Computed values

HSE06-D3(BJ)//r2SCAN+rVV10 with a ωB97M-V cluster correction run on α-cristobalite SiO2(101) surface with 4.9 single silanols/nm², etch step (*O)3Si(CF3) + HCl(g) → (*O)3SiCl + CHF3(g) (HCl replacing CF3), simulation cell of 1.63 nm² (remark: not checked against measurements) finished: adsorption energy E_ads before reaction (negative = exothermic) = -0.40 eV
HSE06-D3(BJ)//r2SCAN+rVV10 run on InP(110) surface without adsorbates, reaction InMe3 → InMe2* + Me* (dissociative adsorption), A = 1.47 nm² per surface cell (remark: not checked against measurements) finished: E_ads before reaction (negative = bound) = -1.53 eV, ΔE_rxn from the separated reactants to the product = -1.73 eV, energy change from the separated reactants to the product, at the best site located = -1.87 eV
HSE06-D3(BJ)//r2SCAN+rVV10 run on Ge(111), with one H on each top Ge atom, etch step F2(g) → F (on a further Ge) + F (on the site's neighbour Ge and the site's own Ge), with the surface's Ge-Ge (the named bond) parted (the first reaction of F2 near the Ge-Ge back bond of (*Ge)2GeF2; once the site has reacted with 1 HF), 1.25 nm² cell (remark: not checked against measurements; its electronic state is in doubt) finished: adsorption energy E_ads before reaction (negative = exothermic) = -0.05 eV
HSE06-D3(BJ)//r2SCAN+rVV10 with a ωB97M-V cluster correction run on hydrogen-terminated silicon (110) with one Si-H bond per top-layer atom, etch step H2O2(g) → H2O (near the surface, with no covalent bond to it) + O (on the site's own Si and its neighbour Si), with the surface's Si-Si (the named bond) parted (the first reaction of H2O2 near the Si-Si chain bond of (*Si)(*SiH)Si(OH)2; once the site has reacted with 1 H2O), simulation cell of 1.25 nm² (remark: not checked against measurements) finished: adsorption energy E_ads before reaction (negative = exothermic) = -0.52 eV, reaction energy ΔEr (product relative to isolated reactants) = -5.72 eV